Mg<sub>5</sub>In<sub>2</sub> [Ibam], DFT-r2SCAN optimised structure, c<sub>0</sub> < a<sub>0</sub> < b<sub>0</sub> by HSE06 + Boltzmann transport with a constant relaxation time (remark: the same calculation in r2SCAN missed its lab check on Hall coefficients for a constant mean free path) => ordinary Hall coefficient R<sub>0</sub> at 295 K in a weak field parallel to a (negative for electron-like carriers) -1.63 ×10⁻¹⁰ m³/C, ordinary low-field Hall coefficient R<sub>H</sub> for B ∥ b at 295 K (negative for electrons) -2.06 ×10⁻¹⁰ m³/C, R<sub>H</sub> (ordinary, B → 0, B ∥ c, T = 295 K, negative if electron-like) -0.382 ×10⁻¹⁰ m³/C, 295 K ordinary Hall coeff. (low field, avg. over directions, − for electrons, + for holes) -1.36 ×10⁻¹⁰ m³/C
KGa [Pnma], structure optimized with r2SCAN, axes chosen so that a > c > b by HSE06 + Boltzmann transport with a constant relaxation time (remark: the same calculation in r2SCAN missed its lab check on Hall coefficients for a constant mean free path; this method found a gap on its coarse mesh, which may be false; the mean Hall coefficient's sign depends on the scattering that is assumed; may not be converged; so anisotropic that a polycrystal's value can lie far from the mean; numerically unsure, as it hardly conducts in one direction) => ordinary Hall coefficient R<sub>0</sub> at 295 K in a weak field parallel to a (negative for electron-like carriers) 22.1 ×10⁻¹⁰ m³/C, ordinary low-field Hall coefficient R<sub>H</sub> for B ∥ b at 295 K (negative for electrons) -35.5 ×10⁻¹⁰ m³/C, R<sub>H</sub> (ordinary, B → 0, B ∥ c, T = 295 K, negative if electron-like) 22.6 ×10⁻¹⁰ m³/C, 295 K ordinary Hall coeff. (low field, avg. over directions, − for electrons, + for holes) 3.08 ×10⁻¹⁰ m³/C
D022 Al<sub>3</sub>Hf, relaxed using the r2SCAN functional by r2SCAN + Boltzmann transport with a constant mean free path (remark: this method missed its lab check; a component's sign depends on the scattering that is assumed) => ordinary Hall coefficient R<sub>0</sub> at 295 K in a weak field parallel to a (negative for electron-like carriers) 2.25 ×10⁻¹⁰ m³/C, R<sub>H</sub> (ordinary, B → 0, B ∥ c, T = 295 K, negative if electron-like) 2.66 ×10⁻¹⁰ m³/C, 295 K ordinary Hall coeff. (low field, avg. over directions, − for electrons, + for holes) 2.39 ×10⁻¹⁰ m³/C
AlB2-type TiB2 [P6/mmm], r2SCAN structure by r2SCAN + Boltzmann transport with a constant relaxation time (remark: this method missed its lab check on Hall coefficients for a constant mean free path) => ordinary Hall coefficient R<sub>0</sub> at 295 K in a weak field parallel to a (negative for electron-like carriers) -30.9 ×10⁻¹⁰ m³/C, R<sub>H</sub> (ordinary, B → 0, B ∥ c, T = 295 K, negative if electron-like) -21.0 ×10⁻¹⁰ m³/C, 295 K ordinary Hall coeff. (low field, avg. over directions, − for electrons, + for holes) -27.6 ×10⁻¹⁰ m³/C
Ni<sub>5</sub>Sb<sub>2</sub> [C2/m], structure optimized with r2SCAN, axes chosen so that a > c > b by r2SCAN + SOC + Boltzmann transport with a constant mean free path (remark: the same calculation in r2SCAN missed its lab check; the mean Hall coefficient's sign depends on the scattering that is assumed) => 295 K ordinary Hall coeff. (low field, avg. over directions, − for electrons, + for holes) 0.006 ×10⁻¹⁰ m³/C
LaAg<sub>2</sub>Si<sub>2</sub> [I4/mmm], relaxed using the r2SCAN functional by PBEsol + Boltzmann transport with a constant mean free path (remark: the same calculation in r2SCAN missed its lab check) => ordinary Hall coefficient R<sub>0</sub> at 295 K in a weak field parallel to a (negative for electron-like carriers) 5.22 ×10⁻¹⁰ m³/C, R<sub>H</sub> (ordinary, B → 0, B ∥ c, T = 295 K, negative if electron-like) 3.06 ×10⁻¹⁰ m³/C, 295 K ordinary Hall coeff. (low field, avg. over directions, − for electrons, + for holes) 4.50 ×10⁻¹⁰ m³/C
ScIr<sub>3</sub>B<sub>4</sub> [P6<sub>3</sub>/m], relaxed using the r2SCAN functional by r2SCAN + Boltzmann transport with a constant mean free path (remark: this method missed its lab check) => ordinary Hall coefficient R<sub>0</sub> at 295 K in a weak field parallel to a (negative for electron-like carriers) 28.2 ×10⁻¹⁰ m³/C, R<sub>H</sub> (ordinary, B → 0, B ∥ c, T = 295 K, negative if electron-like) 14.3 ×10⁻¹⁰ m³/C, 295 K ordinary Hall coeff. (low field, avg. over directions, − for electrons, + for holes) 23.5 ×10⁻¹⁰ m³/C
LaRe<sub>2</sub>Si<sub>2</sub> [Imma], relaxed using the r2SCAN functional, a the shortest axis and c the longest by r2SCAN + Boltzmann transport with a constant mean free path (remark: this method missed its lab check; a component's sign depends on the scattering that is assumed; the bands' parts of the mean Hall coefficient nearly cancel, so unequal scattering could change even its sign; so anisotropic that a polycrystal's value can lie far from the mean) => ordinary Hall coefficient R<sub>0</sub> at 295 K in a weak field parallel to a (negative for electron-like carriers) -1.60 ×10⁻¹⁰ m³/C, ordinary low-field Hall coefficient R<sub>H</sub> for B ∥ b at 295 K (negative for electrons) 1.18 ×10⁻¹⁰ m³/C, R<sub>H</sub> (ordinary, B → 0, B ∥ c, T = 295 K, negative if electron-like) 0.233 ×10⁻¹⁰ m³/C, 295 K ordinary Hall coeff. (low field, avg. over directions, − for electrons, + for holes) -0.064 ×10⁻¹⁰ m³/C
Sc<sub>3</sub>RuC<sub>4</sub> [Immm], relaxed using the r2SCAN functional, a the shortest axis and c the longest by LAK + Boltzmann transport with a constant mean free path (remark: the same calculation in r2SCAN missed its lab check; the lattice has imaginary phonons at 295 K in one or more functionals; the mean Hall coefficient's sign depends on the scattering that is assumed; so anisotropic that a polycrystal's value can lie far from the mean) => ordinary Hall coefficient R<sub>0</sub> at 295 K in a weak field parallel to a (negative for electron-like carriers) -1.86 ×10⁻¹⁰ m³/C, ordinary low-field Hall coefficient R<sub>H</sub> for B ∥ b at 295 K (negative for electrons) 0.983 ×10⁻¹⁰ m³/C, R<sub>H</sub> (ordinary, B → 0, B ∥ c, T = 295 K, negative if electron-like) -0.225 ×10⁻¹⁰ m³/C, 295 K ordinary Hall coeff. (low field, avg. over directions, − for electrons, + for holes) -0.367 ×10⁻¹⁰ m³/C
Li2LaTa2O7 [I4/mmm], r2SCAN structure by r2SCAN + SOC + Boltzmann transport with a constant relaxation time (remark: the same calculation in r2SCAN missed its lab check on Hall coefficients for a constant mean free path; the mean Hall coefficient's sign depends on the scattering that is assumed; so anisotropic that a polycrystal's value can lie far from the mean; numerically unsure, as it hardly conducts in one direction) => ordinary Hall coefficient R<sub>0</sub> at 295 K in a weak field parallel to a (negative for electron-like carriers) 12.7 ×10⁻¹⁰ m³/C, R<sub>H</sub> (ordinary, B → 0, B ∥ c, T = 295 K, negative if electron-like) -9.03 ×10⁻¹⁰ m³/C, 295 K ordinary Hall coeff. (low field, avg. over directions, − for electrons, + for holes) 5.47 ×10⁻¹⁰ m³/C
SrPdAs [P6<sub>3</sub>/mmc], relaxed using the r2SCAN functional by PBEsol + Boltzmann transport with a constant relaxation time (remark: the same calculation in r2SCAN missed its lab check on Hall coefficients for a constant mean free path; so anisotropic that a polycrystal's value can lie far from the mean) => ordinary Hall coefficient R<sub>0</sub> at 295 K in a weak field parallel to a (negative for electron-like carriers) 1.90 ×10⁻¹⁰ m³/C, R<sub>H</sub> (ordinary, B → 0, B ∥ c, T = 295 K, negative if electron-like) 4.55 ×10⁻¹⁰ m³/C, 295 K ordinary Hall coeff. (low field, avg. over directions, − for electrons, + for holes) 2.79 ×10⁻¹⁰ m³/C
Ca<sub>3</sub>Al<sub>2</sub>Ge<sub>2</sub> [Immm], relaxed using the r2SCAN functional, a the shortest axis and c the longest by LAK + Boltzmann transport with a constant relaxation time (remark: the same calculation in r2SCAN missed its lab check on Hall coefficients for a constant mean free path; a component's sign depends on the scattering that is assumed; so anisotropic that a polycrystal's value can lie far from the mean) => ordinary Hall coefficient R<sub>0</sub> at 295 K in a weak field parallel to a (negative for electron-like carriers) 3.65 ×10⁻¹⁰ m³/C, ordinary low-field Hall coefficient R<sub>H</sub> for B ∥ b at 295 K (negative for electrons) -0.155 ×10⁻¹⁰ m³/C, R<sub>H</sub> (ordinary, B → 0, B ∥ c, T = 295 K, negative if electron-like) 4.67 ×10⁻¹⁰ m³/C, 295 K ordinary Hall coeff. (low field, avg. over directions, − for electrons, + for holes) 2.72 ×10⁻¹⁰ m³/C
LaNiIn [P-62m], r2SCAN structure by r2SCAN + Boltzmann transport with a constant relaxation time (remark: this method missed its lab check on Hall coefficients for a constant mean free path; so anisotropic that a polycrystal's value can lie far from the mean) => ordinary Hall coefficient R<sub>0</sub> at 295 K in a weak field parallel to a (negative for electron-like carriers) 3.24 ×10⁻¹⁰ m³/C, R<sub>H</sub> (ordinary, B → 0, B ∥ c, T = 295 K, negative if electron-like) 8.17 ×10⁻¹⁰ m³/C, 295 K ordinary Hall coeff. (low field, avg. over directions, − for electrons, + for holes) 4.88 ×10⁻¹⁰ m³/C
Li<sub>2</sub>In [Cmcm], DFT-r2SCAN optimised structure, c<sub>0</sub> < a<sub>0</sub> < b<sub>0</sub> by r2SCAN + SOC + Boltzmann transport with a constant relaxation time (remark: the same calculation in r2SCAN missed its lab check on Hall coefficients for a constant mean free path) => ordinary Hall coefficient R<sub>0</sub> at 295 K in a weak field parallel to a (negative for electron-like carriers) 0.849 ×10⁻¹⁰ m³/C, ordinary low-field Hall coefficient R<sub>H</sub> for B ∥ b at 295 K (negative for electrons) 0.324 ×10⁻¹⁰ m³/C, R<sub>H</sub> (ordinary, B → 0, B ∥ c, T = 295 K, negative if electron-like) 1.78 ×10⁻¹⁰ m³/C, 295 K ordinary Hall coeff. (low field, avg. over directions, − for electrons, + for holes) 0.985 ×10⁻¹⁰ m³/C
NbRuB [Pmma], structure optimized with r2SCAN, axes chosen so that a > c > b by PBEsol + Boltzmann transport with a constant relaxation time (remark: the same calculation in r2SCAN missed its lab check on Hall coefficients for a constant mean free path; a component's sign depends on the scattering that is assumed; so anisotropic that a polycrystal's value can lie far from the mean) => ordinary Hall coefficient R<sub>0</sub> at 295 K in a weak field parallel to a (negative for electron-like carriers) 1.53 ×10⁻¹⁰ m³/C, ordinary low-field Hall coefficient R<sub>H</sub> for B ∥ b at 295 K (negative for electrons) -9.36 ×10⁻¹⁰ m³/C, R<sub>H</sub> (ordinary, B → 0, B ∥ c, T = 295 K, negative if electron-like) -1.98 ×10⁻¹⁰ m³/C, 295 K ordinary Hall coeff. (low field, avg. over directions, − for electrons, + for holes) -3.27 ×10⁻¹⁰ m³/C
Sc<sub>4</sub>Ir<sub>7</sub>Si<sub>6</sub> [Im-3m], relaxed using the r2SCAN functional by r2SCAN + Boltzmann transport with a constant mean free path (remark: this method missed its lab check; the mean Hall coefficient's sign depends on the scattering that is assumed; the bands' parts of the mean Hall coefficient nearly cancel, so unequal scattering could change even its sign) => ordinary R<sub>H</sub> (295 K, B → 0) 0.518 ×10⁻¹⁰ m³/C
BaPtP [P2<sub>1</sub>3], relaxed using the r2SCAN functional by HSE06 + Boltzmann transport with a constant relaxation time (remark: the same calculation in r2SCAN missed its lab check on Hall coefficients for a constant mean free path; the mean Hall coefficient's sign depends on the scattering that is assumed) => ordinary R<sub>H</sub> (295 K, B → 0) -6.03 ×10⁻¹⁰ m³/C
ScPdSi [Pnma], r²SCAN meta-GGA geometry, axes labelled c, a, b from longest to shortest by r2SCAN + Boltzmann transport with a constant mean free path (remark: this method missed its lab check; so anisotropic that a polycrystal's value can lie far from the mean) => ordinary Hall coefficient R<sub>0</sub> at 295 K in a weak field parallel to a (negative for electron-like carriers) 2.96 ×10⁻¹⁰ m³/C, ordinary low-field Hall coefficient R<sub>H</sub> for B ∥ b at 295 K (negative for electrons) 0.830 ×10⁻¹⁰ m³/C, R<sub>H</sub> (ordinary, B → 0, B ∥ c, T = 295 K, negative if electron-like) 3.16 ×10⁻¹⁰ m³/C, 295 K ordinary Hall coeff. (low field, avg. over directions, − for electrons, + for holes) 2.32 ×10⁻¹⁰ m³/C
B2 RhGa, relaxed using the r2SCAN functional by PBEsol + Boltzmann transport with a constant mean free path (remark: the same calculation in r2SCAN missed its lab check; the mean Hall coefficient's sign depends on the scattering that is assumed) => ordinary R<sub>H</sub> (295 K, B → 0) -2.14 ×10⁻¹⁰ m³/C
MgNi6Ge6 [P6/mmm], r2SCAN structure by LAK + Boltzmann transport with a constant relaxation time (remark: the same calculation in r2SCAN missed its lab check on Hall coefficients for a constant mean free path; so anisotropic that a polycrystal's value can lie far from the mean) => ordinary Hall coefficient R<sub>0</sub> at 295 K in a weak field parallel to a (negative for electron-like carriers) -1.74 ×10⁻¹⁰ m³/C, R<sub>H</sub> (ordinary, B → 0, B ∥ c, T = 295 K, negative if electron-like) -2.68 ×10⁻¹⁰ m³/C, 295 K ordinary Hall coeff. (low field, avg. over directions, − for electrons, + for holes) -2.06 ×10⁻¹⁰ m³/C
Lu4PdGa12 [Im-3m], r2SCAN structure by PBEsol + Boltzmann transport with a constant mean free path (remark: the same calculation in r2SCAN missed its lab check) => ordinary R<sub>H</sub> (295 K, B → 0) 7.13 ×10⁻¹⁰ m³/C
Re<sub>3</sub>Ge<sub>7</sub> [Cmcm], relaxed using the r2SCAN functional, a the shortest axis and c the longest by r2SCAN + Boltzmann transport with a constant relaxation time (remark: this method missed its lab check on Hall coefficients for a constant mean free path; so anisotropic that a polycrystal's value can lie far from the mean) => ordinary Hall coefficient R<sub>0</sub> at 295 K in a weak field parallel to a (negative for electron-like carriers) -40.4 ×10⁻¹⁰ m³/C, ordinary low-field Hall coefficient R<sub>H</sub> for B ∥ b at 295 K (negative for electrons) -11.1 ×10⁻¹⁰ m³/C, R<sub>H</sub> (ordinary, B → 0, B ∥ c, T = 295 K, negative if electron-like) -6.70 ×10⁻¹⁰ m³/C, 295 K ordinary Hall coeff. (low field, avg. over directions, − for electrons, + for holes) -19.4 ×10⁻¹⁰ m³/C
BaPd<sub>2</sub>Bi<sub>2</sub> [P2<sub>1</sub>/m], r²SCAN meta-GGA geometry, axes labelled c, a, b from longest to shortest by PBEsol + Boltzmann transport with a constant mean free path (remark: the same calculation in r2SCAN missed its lab check; without dispersion, so weakly bound layers or chains may lie too far apart; so anisotropic that a polycrystal's value can lie far from the mean) => 295 K ordinary Hall coeff. (low field, avg. over directions, − for electrons, + for holes) 1.77 ×10⁻¹⁰ m³/C
TiCr2 [Fd-3m] by r2SCAN + Boltzmann transport with electron-phonon scattering (remark: this method missed its lab check on Hall coefficients for a constant mean free path) => ordinary R<sub>H</sub> (295 K, B → 0) 1.10 ×10⁻¹⁰ m³/C, μ<sub>Hall</sub> (T = 295 K, e-ph scattering only) 7.9 cm² V⁻¹ s⁻¹
Ta5Ge3 [I4/mcm], r2SCAN structure by r2SCAN + SOC + Boltzmann transport with a constant relaxation time (remark: the same calculation in r2SCAN missed its lab check on Hall coefficients for a constant mean free path; the mean Hall coefficient's sign depends on the scattering that is assumed) => ordinary Hall coefficient R<sub>0</sub> at 295 K in a weak field parallel to a (negative for electron-like carriers) -24.9 ×10⁻¹⁰ m³/C, R<sub>H</sub> (ordinary, B → 0, B ∥ c, T = 295 K, negative if electron-like) -9.25 ×10⁻¹⁰ m³/C, 295 K ordinary Hall coeff. (low field, avg. over directions, − for electrons, + for holes) -19.7 ×10⁻¹⁰ m³/C
Cu<sub>2</sub>SnTe<sub>3</sub> [Imm2], r²SCAN geometry, a < c < b setting by LAK + Boltzmann transport with a constant relaxation time (remark: the same calculation in r2SCAN missed its lab check on Hall coefficients for a constant mean free path; without dispersion, so weakly bound layers or chains may lie too far apart; its Fermi surface is small, so slight doping could change this greatly; it has a gap, or nearly one, in some functional, so may be no metal; a component's sign depends on the scattering that is assumed; so anisotropic that a polycrystal's value can lie far from the mean) => ordinary Hall coefficient R<sub>0</sub> at 295 K in a weak field parallel to a (negative for electron-like carriers) -714 ×10⁻¹⁰ m³/C, ordinary low-field Hall coefficient R<sub>H</sub> for B ∥ b at 295 K (negative for electrons) -365 ×10⁻¹⁰ m³/C, R<sub>H</sub> (ordinary, B → 0, B ∥ c, T = 295 K, negative if electron-like) -755 ×10⁻¹⁰ m³/C, 295 K ordinary Hall coeff. (low field, avg. over directions, − for electrons, + for holes) -611 ×10⁻¹⁰ m³/C
LaRu<sub>3</sub>B<sub>2</sub> [P6/mmm], relaxed using the r2SCAN functional by HSE06 + Boltzmann transport with a constant relaxation time (remark: the same calculation in r2SCAN missed its lab check on Hall coefficients for a constant mean free path) => ordinary Hall coefficient R<sub>0</sub> at 295 K in a weak field parallel to a (negative for electron-like carriers) 0.827 ×10⁻¹⁰ m³/C, R<sub>H</sub> (ordinary, B → 0, B ∥ c, T = 295 K, negative if electron-like) 0.111 ×10⁻¹⁰ m³/C, 295 K ordinary Hall coeff. (low field, avg. over directions, − for electrons, + for holes) 0.588 ×10⁻¹⁰ m³/C
γ''-NbNi3 [I4/mmm], r2SCAN structure by r2SCAN + SOC + Boltzmann transport with a constant mean free path (remark: the same calculation in r2SCAN missed its lab check) => ordinary Hall coefficient R<sub>0</sub> at 295 K in a weak field parallel to a (negative for electron-like carriers) 1.05 ×10⁻¹⁰ m³/C, R<sub>H</sub> (ordinary, B → 0, B ∥ c, T = 295 K, negative if electron-like) 0.667 ×10⁻¹⁰ m³/C, 295 K ordinary Hall coeff. (low field, avg. over directions, − for electrons, + for holes) 0.920 ×10⁻¹⁰ m³/C
BaTl<sub>2</sub> [P6<sub>3</sub>/mmc], relaxed using the r2SCAN functional by HSE06 + Boltzmann transport with a constant mean free path (remark: the same calculation in r2SCAN missed its lab check; the mean Hall coefficient's sign depends on the scattering that is assumed) => ordinary Hall coefficient R<sub>0</sub> at 295 K in a weak field parallel to a (negative for electron-like carriers) -17.2 ×10⁻¹⁰ m³/C, R<sub>H</sub> (ordinary, B → 0, B ∥ c, T = 295 K, negative if electron-like) 24.2 ×10⁻¹⁰ m³/C, 295 K ordinary Hall coeff. (low field, avg. over directions, − for electrons, + for holes) -3.44 ×10⁻¹⁰ m³/C
Ba<sub>3</sub>Ga<sub>2</sub>Al<sub>3</sub> [P6<sub>3</sub>/mmc], relaxed using the r2SCAN functional by PBEsol + Boltzmann transport with a constant relaxation time (remark: the same calculation in r2SCAN missed its lab check on Hall coefficients for a constant mean free path; a component's sign depends on the scattering that is assumed) => ordinary Hall coefficient R<sub>0</sub> at 295 K in a weak field parallel to a (negative for electron-like carriers) 3.52 ×10⁻¹⁰ m³/C, R<sub>H</sub> (ordinary, B → 0, B ∥ c, T = 295 K, negative if electron-like) -5.07 ×10⁻¹⁰ m³/C, 295 K ordinary Hall coeff. (low field, avg. over directions, − for electrons, + for holes) 0.654 ×10⁻¹⁰ m³/C
NbGa3 [I4/mmm], r2SCAN structure by HSE06 + Boltzmann transport with a constant mean free path (remark: the same calculation in r2SCAN missed its lab check) => ordinary Hall coefficient R<sub>0</sub> at 295 K in a weak field parallel to a (negative for electron-like carriers) -18.7 ×10⁻¹⁰ m³/C, R<sub>H</sub> (ordinary, B → 0, B ∥ c, T = 295 K, negative if electron-like) 51.8 ×10⁻¹⁰ m³/C, 295 K ordinary Hall coeff. (low field, avg. over directions, − for electrons, + for holes) 4.83 ×10⁻¹⁰ m³/C
WTe2 [Pmn21], r2SCAN structure, axes a < b < c by r2SCAN + Boltzmann transport with a constant mean free path (remark: this method missed its lab check; without dispersion, so weakly bound layers or chains may lie too far apart; its Fermi surface is small, so slight doping could change this greatly; the bands' parts of the mean Hall coefficient nearly cancel, so unequal scattering could change even its sign; so anisotropic that a polycrystal's value can lie far from the mean) => ordinary Hall coefficient R<sub>0</sub> at 295 K in a weak field parallel to a (negative for electron-like carriers) -5.20 ×10⁻¹⁰ m³/C, ordinary low-field Hall coefficient R<sub>H</sub> for B ∥ b at 295 K (negative for electrons) -86.7 ×10⁻¹⁰ m³/C, R<sub>H</sub> (ordinary, B → 0, B ∥ c, T = 295 K, negative if electron-like) -56.3 ×10⁻¹⁰ m³/C, 295 K ordinary Hall coeff. (low field, avg. over directions, − for electrons, + for holes) -49.4 ×10⁻¹⁰ m³/C